First-principles data

We ran r2SCAN+SOC on Mo_Ta in orthorhombic TaFeSi (tantalum iron silicide) (Pnma) (sublattice concentration 1/8) (remark: doubtful: it includes the strain energy of another functional's geometry) and found that its substitution energy E_sub is 0.6 eV. When the (10-10) facet of hexagonal ScPdP (scandium palladium phosphide) (P-62m) (17.0 Å slab) is calculated with r2SCAN+SOC, the work function φ is 2.9 eV. We ran DFT (r2SCAN) on Mg6Cd2Zn4Te9S3 (Pm) (remark: doubtful: it includes the strain energy of another functional's geometry) and found that its formation enthalpy is -0.8 eV atom⁻¹. When Zn_Al in tetragonal IrAl2O6 (iridium aluminum oxide) (P42/mnm) (sublattice concentration 1/8) is calculated with DFT (r2SCAN), the substitution energy E_sub is 5.7 eV. We ran HSEsol on monoclinic Ga4Al3P4As3 (Cm) and found that its computed maximum gap around the Fermi energy is 2.019 eV and its computed energy gap between occupied and unoccupied states is 2.019 eV. We ran HISS on the (001) facet of monoclinic MnSe2O5 (C2/c) (7.6 Å slab) and found that its computed band gap Eg is 4.6 eV. When Zn_Cd in tetragonal Cu2CdSnTe4 (copper cadmium tin telluride) (I-42m) (sublattice concentration 1/4) is calculated with DFT (r2SCAN), the lattice parameter a is 6.224 angstrom, the c lattice constant is 12.33 angstrom, the average of the 4 shortest interatomic distances from the doping site is 2.691 angstrom and the relative change in volume per atom is -1.300 %. We ran rev-vdW-DF2 on Ta_Ti in 1T-titanium ditelluride (P-3m1) (sublattice concentration 1/9) and found that its DOS near EF (about ±0.4 eV) is 0.554 states/eV per atom. When the (110) surface of Fr2NaInF6 (Fm-3m) (9.5 Å film) is calculated with hybrid DFT (HSE06), the computed band gap Eg is 6.8 eV. When Ni_V in tetragonal vanadium mononitride (I41md) (sublattice concentration 1/18) is calculated with MACE-MPA-0+D3(BJ) (machine-learned potential), the substitution energy E_sub is 2.5 eV. When SrCaRhGa (R3m) is calculated with PET-OMAD-S (machine-learned potential), the volume per atom is 30 Å3/atom. We ran DFT-PBEsol on the (110) surface of EuCrO4 (I41/amd) (5.2 Å film) and found that its magnetization M is 1.2 μB/atom. We ran DFT (r2SCAN) on Na3Ba3Sb2Bi (P-62m) and found that its computed band gap Eg is 1.1 eV. We ran DFT-PBEsol on a neutral V-on-Fe antisite in VFe4Au (F-43m) (24-atom cell, from the pure elements) (remark: doubtful) and found that its formation energy is 0.0 eV. When Au_Mg (site 2 of 2) in orthorhombic magnesium sulphide (Pmmn) (sublattice concentration 1/24) is calculated with hybrid DFT (HSE06), the substitution energy E_sub is 4.3 eV. We ran DFT (r2SCAN) on the (110) facet of tetragonal TiTe4 (titanium telluride) (P4/mcc) (18.2 Å slab) and found that its work function φ is 4.5 eV. When neutral Vac_S (site 2 of 3) in monoclinic NbW2S3Te3 (Cm) (27-atom supercell) is calculated with hybrid DFT (HSE06), the DOS near EF (about ±0.4 eV) is 0.273 states/eV per atom. When neutral Vac_Ti in tetragonal Ti2WGe2 (titanium tungsten germanide) (P4/mbm) (30-atom supercell) is calculated with r2SCAN+SOC, the DOS near EF (about ±0.4 eV) is 0.447 states/eV per atom. When tetragonal La2Pd3AlSi4 (lanthanum palladium aluminum silicide) (P-4m2) is calculated with DFT-PBEsol, the DOS near EF (about ±0.4 eV) is 0.344 states/eV per atom. We ran HLE17 on As_O (site 6 of 8) in triclinic LaTiNO2 (P1) (x_As = 12.5%) (remark: doubtful) and found that its net μ_spin per cell is 0.125 μ_B and its largest local spin magnetic moment μ_spin is 0.053 μ_B. We ran DFT-PBEsol on a neutral N vacancy (next to 5 Ti and 1 V) in Ti5VC3N3 (Pm) (24-atom cell) and found that its DOS near EF (about ±0.4 eV) is 0.358 states/eV per atom. We ran r2SCAN+rVV10 on Ge substituting for Si in a sheet of SiP (1 in 32) and found that its computed maximum gap around the Fermi energy is 1.663 eV and its computed energy gap between occupied and unoccupied states is 1.663 eV. When S_N (next to 1 Hf and 5 Zr) in orthorhombic ordered Hf0.5Zr1.5N (Amm2) (sublattice concentration 1/8) is calculated with DFT-PBEsol, the DOS near EF (about ±0.4 eV) is 0.472 states/eV per atom. When a sheet of monoclinic YGaI4 (yttrium gallium iodide) (C2/m) (3 layers thick) is calculated with HISS, the E_vac − E_VBM is 5.8 eV. When the (10-10) surface of In2AlAs3 (P-3m1) (10.2 Å film) is calculated with DFT (LDA), the work function φ is 4.5 eV. When neutral Vac_Te (site 1 of 4) in trigonal MgZn3S2Te2 (P3m1) (48-atom cell, μi = μi(pure element)) is calculated with DFT-PBEsol, the formation energy is 2.8 eV. When La2YIn3Se5S (P1) is calculated with hybrid DFT (HSE06), the crystal density is 5.188 g/cm³, the average distance from each atom to its closest neighbor is 2.944 angstrom, the lattice parameter a is 7.394 angstrom, the unit cell dimension b is 7.409 angstrom, the c lattice constant is 8.053 angstrom and the average distance between S and its 6 nearest neighbours is 3.121 angstrom. When Ni3Sn-type Ni3In is calculated with GAM, the DOS near EF (about ±0.4 eV) is 1.179 states/eV per atom, the spin polarisation near the Fermi level is -31.24 % and the largest local spin magnetic moment μ_spin is 0.197 μ_B. We ran SG4 on orthorhombic Sr4Pd3Au5Sn2Ge6 (Fmm2) and found that its DOS near EF (about ±0.4 eV) is 0.464 states/eV per atom. When orthorhombic Li8SnGeO8 (Amm2) is calculated with MACE-MPA-0 (machine-learned potential), the formation enthalpy is -2.0 eV atom⁻¹. When a neutral Si vacancy (9-fold site) in Co6ZrSi4 (P-6m2) (33-atom cell) is calculated with r2SCAN+rVV10, the DOS near EF (about ±0.4 eV) is 0.722 states/eV per atom. We ran EAM (force field) on orthorhombic Ta-Mo-W compound TaMo5W3 (Imm2) and found that its volume per atom is 16 Å3/atom.